Relaxed structures from a DFT study of F on O's site next to Y on Zr's site in ZrO2 (P21/c)

They can include metastable forms and reference structures, such as a clean host or a free molecule. Learned potentials proposed many of the starting structures, and made any amorphous part.

A periodic cell (FO95YZr47, charge +1, net moment 1 μB), relaxed in HSE06:
144
Lattice="-4.2653 -10.3944 -5.2491 4.2653 -10.3944 5.2491 -11.1837 5.1972 5.2491" pbc="T T T"
Zr -3.364 -10.166 -3.714
O -4.945 -9.062 -2.728
O -4.484 -11.743 -2.48
O -4.477 -6.524 -2.519
O -2.604 -14.702 -1.833
O -7.764 -9.516 -1.844
O -2.617 -9.502 -1.83
O -2.631 -4.283 -1.822
Zr -6.049 -10.611 -1.527
Zr -6.087 -5.454 -1.537
Zr -3.802 -13.219 -1.082
Zr -8.971 -8.029 -1.097
Zr -3.826 -8.013 -1.1
O -2.089 -17.302 -0.792
O -7.243 -12.099 -0.801
O -2.105 -12.103 -0.792
O -12.422 -6.896 -0.792
O -7.258 -6.933 -0.797
O -2.116 -6.888 -0.808
O -5.381 -14.33 -0.115
O -0.203 -14.307 -0.106
O -10.538 -9.135 -0.113
O -5.393 -9.138 -0.119
O -0.259 -9.098 -0.124
O -5.415 -3.955 -0.126
O -10.524 -3.932 -0.116
O -0.258 -3.923 -0.12
O -0.152 -19.437 -0.043
O -4.919 -11.661 0.126
O -10.083 -6.468 0.119
O -4.929 -6.464 0.106
O -3.051 -13.893 0.8
O -8.211 -8.691 0.804
O -3.077 -8.67 0.79
O -13.301 -3.495 0.809
O -8.206 -3.481 0.798
O -3.064 -3.476 0.762
Zr -1.33 -17.968 1.094
Zr -6.489 -12.772 1.098
Zr -1.354 -12.774 1.085
Zr -11.649 -7.582 1.096
Zr -6.494 -7.585 1.097
Zr -1.376 -7.544 1.087
Zr -11.623 -2.378 1.108
Zr -6.502 -2.379 1.11
Zr -1.308 -2.434 1.175
Zr -4.267 -15.379 1.534
Zr 0.896 -15.364 1.536
Zr -9.406 -10.174 1.543
Zr -4.254 -10.179 1.52
Zr 0.756 -10.107 1.502
Zr -9.398 -4.982 1.52
Zr -4.252 -4.978 1.522
Zr 0.918 -4.996 1.527
Zr -4.243 0.212 1.521
O -2.56 -16.497 1.835
O -7.693 -11.284 1.84
O -2.534 -11.279 1.825
O -12.848 -6.099 1.838
O -7.681 -6.081 1.81
O -2.545 -6.066 1.83
O -7.687 -0.895 1.842
O -2.518 -0.902 1.782
O -5.83 -14.257 2.509
O -0.708 -14.268 2.513
O -5.823 -9.061 2.506
O -10.973 -9.049 2.512
O -0.773 -9.039 2.485
O -10.965 -3.868 2.513
O -5.814 -3.861 2.494
O -0.667 -3.869 2.518
O -5.826 1.327 2.508
O -5.36 -11.732 2.741
O -0.211 -11.743 2.738
O -10.508 -6.528 2.742
O -5.349 -6.533 2.721
O -0.22 -6.524 2.746
O -10.515 -1.344 2.749
O -5.362 -1.334 2.745
O -5.366 -16.935 2.753
O -10.507 -11.708 2.753
O 1.533 -9.489 3.349
O -8.65 -14.71 3.424
O -3.51 -14.713 3.426
O -3.508 -9.523 3.424
O -8.636 -4.306 3.406
O -3.488 -4.299 3.409
O -8.644 0.892 3.424
O -8.654 -9.508 3.461
Zr -6.936 -15.811 3.729
Zr -12.072 -10.607 3.733
Zr -6.924 -10.615 3.713
Zr -1.798 -10.613 3.729
Zr -12.093 -5.414 3.708
Zr -6.921 -5.412 3.702
Zr -1.787 -5.419 3.738
Zr -12.089 -0.213 3.721
Zr -6.931 -0.218 3.734
Zr 0.324 -13.283 4.138
Zr -9.833 -7.98 4.148
Zr -4.673 -8.009 4.129
Zr -9.836 -2.827 4.145
Zr -4.687 -2.815 4.146
Zr -9.852 2.385 4.144
Zr -9.803 -13.183 4.162
Zr -4.696 -13.213 4.151
Zr 0.445 -8.005 4.153
F 2.106 -12.159 4.416
O -8.086 -6.928 4.424
O -2.97 -6.919 4.443
O -8.106 -12.1 4.462
O -2.975 -12.111 4.455
O -8.14 -1.71 4.463
O -6.259 -9.13 5.128
O -1.115 -9.142 5.137
O -6.256 -3.934 5.114
O -5.768 -6.453 5.326
O -10.982 -6.429 5.349
O -5.788 -11.651 5.367
O -0.645 -11.682 5.361
O -10.944 -11.621 5.371
O -0.667 -6.462 5.381
O -10.956 -1.26 5.367
O -5.805 -1.262 5.374
O -11 3.894 5.414
O -3.946 -8.684 6.042
O 1.235 -8.711 6.021
O -9.061 -3.573 6.032
O -3.926 -3.486 6.034
O -9.092 1.694 6.031
O -9.098 -8.569 6.119
Zr -7.26 -7.647 6.292
Zr -7.362 -2.378 6.341
Zr -2.228 -7.586 6.358
Zr -5.115 -10.192 6.785
Zr -5.114 -4.977 6.761
O -8.702 -6.211 6.974
O -8.565 -11.243 7.06
O -3.41 -6.083 7.074
O -8.577 -0.914 7.087
O -6.656 -3.816 7.722
O -6.7 -9.087 7.754
O -6.245 -6.569 7.898
Y -7.776 -5.292 8.99

A periodic cell (FO95YZr47), relaxed in HSE06:
144
Lattice="-4.2653 -10.3944 -5.2491 4.2653 -10.3944 5.2491 -11.1837 5.1972 5.2491" pbc="T T T"
Zr -3.36 -10.167 -3.721
O -4.942 -9.074 -2.731
O -4.484 -11.745 -2.476
O -4.485 -6.543 -2.512
O -2.61 -14.701 -1.831
O -7.761 -9.516 -1.844
O -2.605 -9.495 -1.837
O -2.618 -4.266 -1.839
Zr -6.047 -10.611 -1.525
Zr -6.079 -5.455 -1.541
Zr -3.802 -13.218 -1.077
Zr -8.968 -8.027 -1.1
Zr -3.814 -8.017 -1.098
O -2.089 -17.306 -0.796
O -7.243 -12.101 -0.804
O -2.111 -12.09 -0.783
O -12.408 -6.894 -0.786
O -7.255 -6.928 -0.798
O -2.114 -6.89 -0.788
O -5.38 -14.332 -0.117
O -0.239 -14.313 -0.117
O -10.536 -9.131 -0.12
O -5.386 -9.136 -0.119
O -0.227 -9.124 -0.125
O -5.41 -3.956 -0.13
O -10.517 -3.932 -0.117
O -0.256 -3.925 -0.111
O -0.15 -19.435 -0.048
O -4.923 -11.66 0.13
O -10.072 -6.466 0.121
O -4.927 -6.466 0.113
O -3.053 -13.89 0.801
O -8.201 -8.695 0.786
O -3.062 -8.687 0.788
O -13.289 -3.514 0.793
O -8.202 -3.482 0.8
O -3.058 -3.49 0.762
Zr -1.326 -17.977 1.091
Zr -6.492 -12.773 1.099
Zr -1.346 -12.77 1.089
Zr -11.646 -7.576 1.099
Zr -6.492 -7.582 1.098
Zr -1.348 -7.579 1.096
Zr -11.624 -2.376 1.112
Zr -6.506 -2.368 1.108
Zr -1.307 -2.431 1.177
Zr -4.262 -15.377 1.531
Zr 0.907 -15.365 1.518
Zr -9.4 -10.174 1.531
Zr -4.252 -10.177 1.527
Zr 0.896 -10.174 1.519
Zr -9.398 -4.98 1.525
Zr -4.244 -4.985 1.526
Zr 0.917 -4.991 1.524
Zr -4.241 0.214 1.518
O -2.555 -16.494 1.829
O -7.692 -11.294 1.836
O -2.547 -11.288 1.831
O -12.848 -6.103 1.844
O -7.684 -6.085 1.816
O -2.542 -6.091 1.838
O -7.694 -0.883 1.83
O -2.522 -0.906 1.791
O -5.821 -14.252 2.507
O -0.7 -14.28 2.507
O -5.824 -9.057 2.503
O -0.739 -9.063 2.486
O -10.971 -9.05 2.507
O -10.961 -3.862 2.511
O -5.811 -3.86 2.492
O -0.669 -3.871 2.519
O -5.82 1.331 2.504
O -0.225 -11.762 2.745
O -5.362 -11.726 2.75
O -10.51 -6.525 2.741
O -5.355 -6.532 2.732
O -0.216 -6.531 2.746
O -5.365 -1.331 2.739
O -5.359 -16.932 2.753
O -10.504 -11.698 2.751
O -10.514 -1.33 2.753
O -8.629 -14.696 3.417
O -3.504 -14.711 3.425
O -8.635 -9.495 3.405
O -3.505 -9.512 3.424
O 1.54 -9.496 3.39
O -8.636 -4.302 3.413
O -3.483 -4.299 3.404
O -8.647 0.903 3.416
Zr -6.931 -15.808 3.729
Zr -12.077 -10.61 3.73
Zr -6.924 -10.603 3.722
Zr -1.786 -10.604 3.715
Zr -12.079 -5.416 3.721
Zr -6.927 -5.415 3.713
Zr -1.789 -5.429 3.735
Zr -12.09 -0.215 3.725
Zr -6.936 -0.212 3.72
Zr 0.329 -13.284 4.134
Zr -9.837 -8.013 4.147
Zr -4.697 -8.012 4.149
Zr 0.444 -8.014 4.147
Zr -4.69 -2.816 4.142
Zr -9.852 2.39 4.143
Zr -9.804 -13.185 4.159
Zr -4.691 -13.209 4.153
Zr -9.836 -2.82 4.152
F 2.1 -12.151 4.449
O -8.121 -6.911 4.43
O -8.117 -12.078 4.475
O -2.972 -12.109 4.454
O -2.984 -6.909 4.455
O -8.131 -1.698 4.45
O -6.259 -9.129 5.128
O -1.116 -9.139 5.136
O -6.256 -3.929 5.11
O -5.799 -6.451 5.338
O -5.791 -11.654 5.375
O -0.642 -11.678 5.361
O -10.943 -11.626 5.367
O -10.969 -6.461 5.356
O -0.667 -6.461 5.378
O -10.955 -1.26 5.369
O -5.797 -1.261 5.363
O -10.998 3.889 5.419
O -9.074 -8.714 6.015
O -3.94 -8.681 6.045
O 1.228 -8.701 6.035
O -9.069 -3.496 6.038
O -3.921 -3.494 6.022
O -9.087 1.695 6.037
Zr -7.372 -7.563 6.34
Zr -7.358 -2.368 6.337
Zr -2.227 -7.581 6.354
Zr -5.144 -10.163 6.778
Zr -5.115 -4.983 6.761
O -8.624 -6.143 7.028
O -8.584 -11.294 7.097
O -3.397 -6.075 7.073
O -8.569 -0.894 7.081
O -6.63 -3.798 7.719
O -6.727 -9.07 7.76
O -6.167 -6.571 7.931
Y -7.762 -5.315 8.943

A periodic cell (FO95YZr47, charge -1, net moment 1 μB), relaxed in HSE06:
144
Lattice="-4.2653 -10.3944 -5.2491 4.2653 -10.3944 5.2491 -11.1837 5.1972 5.2491" pbc="T T T"
Zr -3.365 -10.168 -3.72
O -4.947 -9.076 -2.729
O -4.489 -11.749 -2.478
O -4.454 -6.552 -2.523
O -2.566 -4.279 -1.889
O -2.612 -14.703 -1.831
O -7.762 -9.522 -1.84
O -2.609 -9.504 -1.839
Zr -6.05 -10.615 -1.525
Zr -6.012 -5.415 -1.523
Zr -3.804 -13.221 -1.075
Zr -8.945 -8.016 -1.099
Zr -3.816 -8.018 -1.098
O -2.09 -17.308 -0.799
O -7.244 -12.107 -0.806
O -2.113 -12.091 -0.785
O -12.409 -6.896 -0.787
O -7.238 -6.928 -0.795
O -2.106 -6.904 -0.795
O -5.381 -14.333 -0.117
O -0.233 -14.315 -0.127
O -10.531 -9.128 -0.122
O -5.388 -9.148 -0.119
O -0.231 -9.133 -0.123
O -10.529 -3.936 -0.122
O -0.256 -3.93 -0.109
O -0.157 -19.444 -0.045
O -5.567 -3.919 -0.036
O -4.925 -11.666 0.129
O -10.071 -6.463 0.12
O -4.914 -6.498 0.124
O -3.054 -13.891 0.797
O -8.204 -8.691 0.791
O -3.059 -8.696 0.785
O -13.294 -3.517 0.793
O -3.073 -3.496 0.78
O -8.247 -3.446 0.829
Zr -1.331 -17.97 1.1
Zr -6.49 -12.78 1.1
Zr -1.34 -12.769 1.098
Zr -11.644 -7.577 1.094
Zr -6.496 -7.572 1.095
Zr -1.353 -7.576 1.096
Zr -11.618 -2.382 1.104
Zr -6.497 -2.366 1.117
Zr -1.316 -2.435 1.171
Zr -4.244 -15.378 1.546
Zr 0.918 -15.367 1.516
Zr -9.402 -10.176 1.525
Zr -4.256 -10.179 1.529
Zr 0.882 -10.186 1.526
Zr -9.399 -4.973 1.527
Zr -4.266 -4.987 1.514
Zr 0.911 -4.993 1.523
Zr -4.25 0.214 1.512
O -2.546 -16.494 1.834
O -7.692 -11.293 1.826
O -2.565 -11.298 1.835
O -12.85 -6.105 1.839
O -7.69 -6.075 1.821
O -2.549 -6.096 1.838
O -7.702 -0.865 1.845
O -2.525 -0.905 1.784
O -5.826 -14.257 2.507
O -0.718 -14.289 2.476
O -10.973 -9.054 2.501
O -5.828 -9.06 2.502
O -0.742 -9.059 2.486
O -10.969 -3.866 2.512
O -5.823 -3.86 2.536
O -0.674 -3.873 2.518
O -5.819 1.334 2.503
O -0.242 -11.763 2.73
O -10.507 -11.702 2.748
O -5.368 -11.731 2.748
O -10.515 -6.53 2.736
O -5.365 -6.534 2.736
O -0.218 -6.528 2.748
O -10.507 -1.338 2.748
O -5.363 -1.331 2.747
O -5.358 -16.931 2.754
O -8.635 -14.702 3.421
O -3.497 -14.692 3.425
O -8.64 -9.504 3.401
O -3.506 -9.506 3.421
O 1.527 -9.508 3.402
O -8.649 -4.311 3.43
O -3.486 -4.3 3.408
O -8.648 0.906 3.426
Zr -6.93 -15.809 3.727
Zr -12.078 -10.612 3.73
Zr -6.926 -10.607 3.72
Zr -1.781 -10.617 3.716
Zr -12.081 -5.42 3.719
Zr -6.93 -5.412 3.72
Zr -1.797 -5.426 3.733
Zr -12.099 -0.213 3.708
Zr -6.938 -0.21 3.721
Zr -9.838 -8.016 4.141
Zr -4.698 -8.016 4.146
Zr 0.438 -8.013 4.148
Zr -4.695 -2.823 4.149
Zr -9.856 2.387 4.145
Zr 0.299 -13.355 4.171
Zr -9.813 -13.19 4.162
Zr -4.684 -13.213 4.157
Zr -9.843 -2.819 4.158
F 2.121 -12.201 4.438
O -8.12 -6.919 4.425
O -8.118 -12.09 4.46
O -2.989 -12.089 4.466
O -2.987 -6.907 4.457
O -8.132 -1.703 4.454
O -6.26 -9.127 5.121
O -1.123 -9.129 5.133
O -6.265 -3.932 5.132
O -10.963 -6.466 5.349
O -5.802 -6.45 5.344
O -0.656 -11.654 5.365
O -10.945 -11.632 5.359
O -5.802 -11.645 5.37
O -0.667 -6.459 5.381
O -10.953 -1.266 5.374
O -5.802 -1.263 5.366
O -10.997 3.886 5.423
O -9.068 -8.715 5.999
O -3.943 -8.677 6.045
O 1.22 -8.696 6.039
O -3.926 -3.497 6.03
O -9.087 1.695 6.04
O -9.081 -3.492 6.052
Zr -7.375 -7.565 6.338
Zr -7.366 -2.374 6.342
Zr -2.226 -7.58 6.353
Zr -5.142 -10.166 6.779
Zr -5.124 -4.986 6.772
O -8.622 -6.137 7.02
O -8.57 -11.303 7.07
O -3.402 -6.077 7.075
O -8.571 -0.892 7.081
O -6.641 -3.802 7.732
O -6.713 -9.067 7.754
O -6.173 -6.571 7.937
Y -7.78 -5.329 8.953

A periodic cell (FO95YZr47, charge +1, net moment 1 μB), relaxed in DD-r2SCAN (20.6% exact exchange):
144
Lattice="-4.2734 -10.3983 -5.2344 4.2734 -10.3983 5.2344 -11.1317 5.1992 5.2344" pbc="T T T"
Zr -3.368 -10.173 -3.703
O -4.947 -9.06 -2.715
O -4.471 -11.746 -2.481
O -4.465 -6.527 -2.517
O -2.619 -14.731 -1.806
O -7.765 -9.545 -1.818
O -2.632 -9.529 -1.803
O -2.64 -4.304 -1.801
Zr -6.034 -10.607 -1.524
Zr -6.071 -5.449 -1.533
Zr -3.795 -13.216 -1.08
Zr -8.948 -8.025 -1.095
Zr -3.819 -8.009 -1.098
O -2.066 -17.333 -0.812
O -7.204 -12.13 -0.824
O -2.081 -12.132 -0.812
O -7.217 -6.961 -0.82
O -12.368 -6.924 -0.811
O -2.095 -6.911 -0.825
O -5.371 -14.336 -0.109
O -0.21 -14.312 -0.101
O -10.513 -9.14 -0.107
O -5.382 -9.143 -0.114
O -0.268 -9.099 -0.118
O -5.404 -3.955 -0.119
O -10.499 -3.936 -0.11
O -0.263 -3.925 -0.115
O -0.157 -19.443 -0.035
O -4.895 -11.661 0.118
O -10.044 -6.468 0.112
O -4.906 -6.461 0.1
O -3.057 -13.868 0.821
O -8.199 -8.667 0.821
O -3.084 -8.643 0.811
O -13.275 -3.472 0.827
O -8.196 -3.455 0.818
O -3.065 -3.452 0.777
Zr -1.318 -17.975 1.093
Zr -6.463 -12.781 1.093
Zr -1.341 -12.783 1.082
Zr -11.607 -7.589 1.094
Zr -6.467 -7.592 1.093
Zr -1.368 -7.546 1.084
Zr -11.582 -2.384 1.104
Zr -6.476 -2.384 1.107
Zr -1.298 -2.437 1.169
Zr -4.249 -15.387 1.529
Zr 0.908 -15.369 1.526
Zr -9.372 -10.181 1.536
Zr -4.233 -10.187 1.515
Zr 0.747 -10.106 1.5
Zr -9.364 -4.989 1.515
Zr -4.235 -4.983 1.517
Zr 0.921 -5.001 1.522
Zr -4.225 0.209 1.515
O -2.483 -0.874 1.748
O -2.525 -16.471 1.807
O -7.644 -11.263 1.811
O -2.495 -11.253 1.797
O -12.784 -6.076 1.812
O -7.631 -6.057 1.782
O -2.51 -6.037 1.803
O -7.634 -0.867 1.812
O -5.81 -14.258 2.508
O -0.699 -14.27 2.511
O -10.937 -9.051 2.511
O -5.8 -9.06 2.503
O -0.772 -9.033 2.486
O -10.928 -3.866 2.512
O -5.793 -3.859 2.493
O -0.66 -3.866 2.517
O -5.805 1.332 2.508
O -5.332 -16.942 2.739
O -10.457 -11.715 2.737
O -5.324 -11.738 2.725
O -0.186 -11.748 2.723
O -10.458 -6.533 2.728
O -5.313 -6.536 2.708
O -0.2 -6.526 2.732
O -10.462 -1.346 2.734
O -5.326 -1.336 2.73
O -8.632 -14.742 3.436
O -3.504 -14.743 3.439
O -3.502 -9.554 3.439
O 1.514 -9.52 3.369
O -8.614 -4.333 3.417
O -3.482 -4.324 3.42
O -8.621 0.869 3.435
O -8.628 -9.534 3.466
Zr -6.899 -15.81 3.718
Zr -12.019 -10.605 3.722
Zr -6.887 -10.615 3.7
Zr -1.775 -10.61 3.721
Zr -12.04 -5.41 3.697
Zr -6.884 -5.409 3.692
Zr -1.764 -5.413 3.727
Zr -12.035 -0.209 3.709
Zr -6.893 -0.211 3.723
Zr 0.341 -13.281 4.125
Zr -9.761 -13.183 4.149
Zr -4.666 -13.212 4.139
Zr -9.786 -7.981 4.138
Zr -4.641 -8.006 4.115
Zr 0.46 -7.998 4.145
Zr -9.791 -2.823 4.132
Zr -4.658 -2.81 4.135
Zr -9.808 2.393 4.132
F 2.148 -12.2 4.37
O -8.045 -12.13 4.426
O -2.927 -12.143 4.418
O -8.029 -6.954 4.392
O -2.924 -6.946 4.407
O -8.08 -1.734 4.428
O -6.222 -9.138 5.117
O -1.099 -9.146 5.131
O -6.224 -3.939 5.106
O -5.741 -11.653 5.345
O -0.613 -11.681 5.339
O -10.881 -11.622 5.348
O -5.726 -6.454 5.307
O -10.919 -6.425 5.331
O -10.894 -1.257 5.345
O -0.637 -6.459 5.361
O -5.758 -1.26 5.352
O -10.937 3.897 5.391
O -3.929 -8.659 6.046
O 1.236 -8.681 6.031
O -9.026 -3.554 6.036
O -3.909 -3.462 6.038
O -9.058 1.72 6.036
O -9.059 -8.558 6.113
Zr -7.214 -7.664 6.272
Zr -2.195 -7.593 6.34
Zr -7.313 -2.383 6.323
Zr -5.075 -4.984 6.743
Zr -5.072 -10.201 6.764
O -8.628 -6.165 6.931
O -8.492 -11.228 7.021
O -3.355 -6.06 7.033
O -8.507 -0.89 7.046
O -6.655 -9.09 7.735
O -6.615 -3.816 7.705
O -6.196 -6.575 7.873
Y -7.724 -5.289 8.974

A periodic cell (FO95YZr47), relaxed in DD-r2SCAN (20.6% exact exchange):
144
Lattice="-4.2734 -10.3983 -5.2344 4.2734 -10.3983 5.2344 -11.1317 5.1992 5.2344" pbc="T T T"
Zr -3.366 -10.176 -3.711
O -4.945 -9.072 -2.718
O -4.473 -11.749 -2.477
O -4.472 -6.546 -2.51
O -2.627 -14.733 -1.803
O -7.764 -9.546 -1.816
O -2.622 -9.524 -1.81
O -2.632 -4.29 -1.815
Zr -6.034 -10.609 -1.521
Zr -6.065 -5.451 -1.536
Zr -3.796 -13.217 -1.075
Zr -8.947 -8.024 -1.098
Zr -3.808 -8.014 -1.095
O -2.065 -17.342 -0.82
O -7.204 -12.132 -0.827
O -2.089 -12.121 -0.804
O -7.216 -6.958 -0.821
O -12.355 -6.922 -0.806
O -2.092 -6.915 -0.808
O -5.372 -14.339 -0.111
O -0.245 -14.322 -0.111
O -10.512 -9.137 -0.113
O -5.378 -9.142 -0.113
O -0.234 -9.129 -0.118
O -5.401 -3.957 -0.122
O -10.494 -3.936 -0.111
O -0.262 -3.928 -0.106
O -0.156 -19.446 -0.042
O -4.9 -11.661 0.122
O -10.034 -6.466 0.114
O -4.904 -6.464 0.107
O -3.06 -13.868 0.821
O -8.192 -8.67 0.806
O -3.068 -8.663 0.808
O -13.266 -3.489 0.813
O -8.194 -3.456 0.82
O -3.061 -3.467 0.779
Zr -1.317 -17.987 1.089
Zr -6.466 -12.782 1.095
Zr -1.336 -12.78 1.086
Zr -11.606 -7.584 1.096
Zr -6.467 -7.589 1.095
Zr -1.337 -7.585 1.093
Zr -11.584 -2.382 1.108
Zr -6.481 -2.374 1.105
Zr -1.298 -2.435 1.171
Zr -4.245 -15.387 1.526
Zr 0.909 -15.376 1.513
Zr -9.368 -10.182 1.526
Zr -4.234 -10.186 1.523
Zr 0.898 -10.184 1.516
Zr -9.366 -4.987 1.52
Zr -4.227 -4.991 1.522
Zr 0.918 -4.997 1.52
Zr -4.224 0.21 1.513
O -2.52 -16.47 1.8
O -7.643 -11.27 1.806
O -2.512 -11.265 1.804
O -12.785 -6.079 1.816
O -7.635 -6.059 1.787
O -2.508 -6.066 1.811
O -7.645 -0.856 1.802
O -2.489 -0.879 1.759
O -5.802 -14.254 2.507
O -0.695 -14.283 2.507
O -10.937 -9.051 2.507
O -5.803 -9.057 2.502
O -0.733 -9.061 2.485
O -10.927 -3.861 2.509
O -5.792 -3.858 2.491
O -0.664 -3.869 2.519
O -5.801 1.335 2.504
O -5.325 -16.94 2.738
O -0.206 -11.77 2.73
O -10.455 -11.704 2.736
O -5.328 -11.732 2.735
O -10.461 -6.529 2.727
O -5.321 -6.536 2.718
O -0.195 -6.535 2.731
O -10.464 -1.333 2.738
O -5.331 -1.333 2.725
O -8.61 -14.727 3.43
O -3.5 -14.743 3.438
O -8.615 -9.525 3.417
O -3.499 -9.541 3.437
O 1.52 -9.541 3.414
O -8.616 -4.33 3.426
O -3.478 -4.326 3.417
O -8.626 0.877 3.428
Zr -6.895 -15.808 3.718
Zr -12.026 -10.609 3.719
Zr -6.888 -10.602 3.711
Zr -1.764 -10.603 3.705
Zr -12.028 -5.412 3.711
Zr -6.891 -5.411 3.703
Zr -1.766 -5.425 3.724
Zr -12.038 -0.21 3.714
Zr -6.9 -0.207 3.71
Zr 0.343 -13.283 4.124
Zr -9.763 -13.186 4.146
Zr -4.662 -13.207 4.14
Zr -9.793 -8.011 4.135
Zr -4.667 -8.01 4.137
Zr 0.459 -8.013 4.135
Zr -9.793 -2.815 4.141
Zr -4.661 -2.811 4.13
Zr -9.808 2.396 4.132
F 2.138 -12.192 4.411
O -8.057 -12.11 4.438
O -2.925 -12.14 4.419
O -8.061 -6.94 4.394
O -2.938 -6.937 4.42
O -8.071 -1.726 4.415
O -6.227 -9.135 5.119
O -1.101 -9.144 5.129
O -6.225 -3.933 5.103
O -0.611 -11.678 5.339
O -10.883 -11.629 5.345
O -10.908 -6.461 5.336
O -5.753 -6.451 5.318
O -10.895 -1.258 5.346
O -5.751 -1.259 5.341
O -5.745 -11.655 5.352
O -0.635 -6.46 5.356
O -10.936 3.891 5.397
O -9.041 -8.692 6.018
O -3.923 -8.658 6.05
O 1.226 -8.672 6.044
O -9.04 -3.47 6.048
O -3.905 -3.468 6.028
O -9.055 1.722 6.043
Zr -7.323 -7.571 6.321
Zr -2.194 -7.589 6.336
Zr -7.311 -2.374 6.32
Zr -5.076 -4.989 6.743
Zr -5.103 -10.172 6.759
O -8.553 -6.119 6.986
O -3.342 -6.05 7.031
O -8.498 -0.867 7.038
O -8.513 -11.274 7.055
O -6.683 -9.07 7.744
O -6.587 -3.795 7.704
O -6.113 -6.576 7.905
Y -7.709 -5.317 8.923

A periodic cell (FO95YZr47, charge -1, net moment 1 μB), relaxed in DD-r2SCAN (20.6% exact exchange):
144
Lattice="-4.2734 -10.3983 -5.2344 4.2734 -10.3983 5.2344 -11.1317 5.1992 5.2344" pbc="T T T"
Zr -3.37 -10.177 -3.711
O -4.95 -9.074 -2.716
O -4.478 -11.752 -2.48
O -4.442 -6.553 -2.521
O -2.568 -4.296 -1.878
O -2.629 -14.734 -1.805
O -7.764 -9.55 -1.814
O -2.625 -9.53 -1.814
Zr -6.036 -10.613 -1.522
Zr -5.996 -5.409 -1.519
Zr -3.798 -13.219 -1.075
Zr -8.923 -8.012 -1.099
Zr -3.808 -8.015 -1.096
O -2.067 -17.344 -0.823
O -7.206 -12.138 -0.829
O -2.091 -12.12 -0.808
O -7.199 -6.954 -0.817
O -12.356 -6.924 -0.808
O -2.086 -6.927 -0.815
O -5.373 -14.339 -0.112
O -0.238 -14.323 -0.125
O -5.379 -9.151 -0.113
O -10.506 -9.133 -0.117
O -0.238 -9.137 -0.118
O -10.504 -3.94 -0.118
O -0.26 -3.934 -0.105
O -0.164 -19.455 -0.04
O -5.56 -3.926 -0.026
O -4.902 -11.666 0.12
O -10.032 -6.462 0.111
O -4.892 -6.493 0.119
O -3.06 -13.869 0.813
O -8.195 -8.665 0.809
O -3.064 -8.673 0.802
O -13.27 -3.493 0.81
O -3.074 -3.48 0.796
O -8.239 -3.42 0.849
Zr -1.321 -17.98 1.097
Zr -6.464 -12.789 1.095
Zr -1.33 -12.778 1.092
Zr -11.603 -7.584 1.089
Zr -6.47 -7.579 1.091
Zr -1.343 -7.582 1.091
Zr -11.577 -2.389 1.099
Zr -6.475 -2.37 1.116
Zr -1.308 -2.439 1.164
Zr -4.226 -15.387 1.539
Zr 0.923 -15.375 1.508
Zr -9.369 -10.184 1.519
Zr -4.238 -10.186 1.523
Zr 0.883 -10.197 1.522
Zr -9.366 -4.98 1.521
Zr -4.25 -4.992 1.514
Zr 0.913 -4.998 1.517
Zr -4.233 0.21 1.506
O -2.512 -16.473 1.805
O -7.642 -11.269 1.795
O -2.532 -11.277 1.807
O -12.787 -6.081 1.81
O -2.517 -6.073 1.812
O -7.639 -6.049 1.792
O -2.493 -0.881 1.753
O -7.653 -0.837 1.818
O -5.805 -14.259 2.505
O -0.713 -14.291 2.468
O -10.938 -9.054 2.498
O -5.807 -9.059 2.499
O -0.737 -9.056 2.484
O -10.933 -3.865 2.51
O -5.803 -3.855 2.537
O -0.668 -3.871 2.516
O -5.799 1.339 2.502
O -5.324 -16.938 2.738
O -0.227 -11.769 2.712
O -10.458 -11.707 2.733
O -5.334 -11.737 2.732
O -10.465 -6.533 2.72
O -5.331 -6.537 2.723
O -0.198 -6.531 2.732
O -10.457 -1.34 2.733
O -5.329 -1.332 2.734
O -8.616 -14.734 3.433
O -3.49 -14.721 3.436
O 1.507 -9.552 3.423
O -8.619 -9.532 3.41
O -3.498 -9.533 3.431
O -8.629 -4.339 3.442
O -3.481 -4.327 3.421
O -8.628 0.88 3.439
Zr -6.894 -15.809 3.715
Zr -12.027 -10.61 3.718
Zr -6.89 -10.606 3.708
Zr -1.758 -10.616 3.705
Zr -12.03 -5.415 3.707
Zr -6.894 -5.408 3.711
Zr -1.773 -5.423 3.722
Zr -12.045 -0.208 3.694
Zr -6.902 -0.204 3.711
Zr -9.772 -13.191 4.149
Zr -4.655 -13.211 4.144
Zr -9.793 -8.013 4.126
Zr -4.668 -8.014 4.133
Zr 0.453 -8.012 4.135
Zr -9.799 -2.815 4.146
Zr -4.666 -2.817 4.138
Zr -9.812 2.394 4.133
Zr 0.314 -13.356 4.159
F 2.158 -12.24 4.404
O -8.057 -12.122 4.421
O -2.946 -12.117 4.432
O -8.059 -6.946 4.388
O -2.942 -6.933 4.423
O -8.072 -1.731 4.418
O -6.228 -9.132 5.111
O -1.107 -9.133 5.124
O -6.234 -3.936 5.125
O -0.631 -11.655 5.346
O -10.885 -11.635 5.337
O -5.756 -11.646 5.347
O -10.903 -6.466 5.325
O -5.757 -6.45 5.324
O -5.757 -1.261 5.345
O -0.635 -6.458 5.357
O -10.892 -1.264 5.351
O -10.935 3.888 5.4
O -9.033 -8.693 5.996
O -3.925 -8.654 6.049
O 1.221 -8.67 6.045
O -3.909 -3.47 6.035
O -9.054 1.722 6.045
O -9.051 -3.467 6.06
Zr -7.326 -7.573 6.318
Zr -2.193 -7.587 6.335
Zr -7.319 -2.38 6.325
Zr -5.101 -10.174 6.758
Zr -5.085 -4.991 6.753
O -8.498 -11.284 7.025
O -8.553 -6.115 6.979
O -3.347 -6.053 7.032
O -8.5 -0.864 7.037
O -6.668 -9.067 7.735
O -6.599 -3.799 7.717
O -6.12 -6.575 7.911
Y -7.727 -5.331 8.933
